InGaZnO4 in the amorphous phase, metal with a share of the trapped electrons at interstitial H (charge -1; with two electrons trapped on metals) by HSE06 on r2SCAN geometries (remark: such values missed their lab check, which had only other elements; a learned potential made the glass; some sites may ionize in a larger cell; some sites aren't minima in HSE06; most sites include a lasting rearrangement of the glass; most sites are probably less stable than at charge +1) → size of the quadrupole coupling C_Q of ¹¹⁵In (mean over 68 sites where that is In) 287 MHz, size of the quadrupole coupling C_Q of ¹¹⁵In (lowest of 68 sites where that is In) 131 MHz, size of the quadrupole coupling C_Q of ¹¹⁵In (highest of 68 sites where that is In) 507 MHz, scatter (1σ) of the size of the quadrupole coupling C_Q of ¹¹⁵In (over 68 sites where that is In) 87 MHz, size of the quadrupole coupling C_Q of ¹¹⁵In (mean over the 19 sites where it's bonded to 3 O) 325 MHz